First-principles data

Within SevenNet-0 (machine-learned potential), beta-TaNO in P2_1/c is found to have a formation enthalpy of -2.0 eV per atom.